First-principles data

Within GGA-PBE, Cu3AgO2 (R-3m) (remark: doubtful) is found to have a lattice parameter along the a axis of 5.726 Å, a unit-cell parameter c of 9.346 Å and an average nearest-neighbor distance around Ag (CN = 2) of 2.303 Å. Within GGA-PBEsol, an Al-on-Cd substitution in CdSnSbBi (R3m, #160) (14.3% Al) is found to have a lattice parameter along the a axis of 4.679 Å, a unit-cell parameter c of 22.40 Å, a ⟨d⟩ from the doped site to its 4 NNs of 2.705 Å and a relative change in mean atomic volume of -0.647 %. A film, in (100) orientation, of aluminum antimonide (AlSb) (about 14 Å thick) was studied in GGA-PBE, where its lattice parameter along the a axis equals 3.139 Å, its cell length b equals 5.466 Å, its average nearest-neighbor distance ⟨dNN⟩ equals 2.809 Å and its thickness between the outermost atoms equals 11.24 Å. Within PBE+D3(BJ), BiTeCl (P63mc) is found to have a lattice parameter along the a axis of 4.237 Å, a unit-cell parameter c of 12.42 Å, a density ρ of 6.399 g/cm^3, an average nearest-neighbor distance ⟨dNN⟩ of 2.988 Å and a mean spacing of neighbouring layers of 6.209 Å. In experiments on it, a = 4.241 Å. Within GGA-PBE, Au (Im-3m) (remark: doubtful) is found to have a lattice parameter along the a axis of 3.302 Å, a density ρ of 18.17 g/cm^3 and an average nearest-neighbor distance ⟨dNN⟩ of 2.860 Å. When Au (native gold, Fm-3m) is measured, the density is 19.3 g/cm³. Within GGA-PBE, a Ru-on-Co substitution in NiCoSi4 (P4/mmm, #123) (1 in 4) is found to have a lattice parameter along the a axis of 3.849 Å, a unit-cell parameter c of 5.399 Å, a ⟨d⟩ from the doped site to its 8 NNs of 2.410 Å and a relative change in mean atomic volume of 2.627 %. Ge substituting for Ga (site 2 of 3) in Ga3AlO6 (R3) (16.7% Ge) was studied in r²SCAN, where its lattice parameter along the a axis equals 4.961 Å, its unit-cell parameter c equals 13.50 Å, its ⟨d⟩ from the doped site to its 6 NNs equals 2.103 Å and its relative change in mean atomic volume equals 2.615 %. Within r2SCAN+rVV10, WNbS2Te2 (P-6m2, #187) is found to have a lattice parameter along the a axis of 3.331 Å and a unit-cell parameter c of 13.74 Å.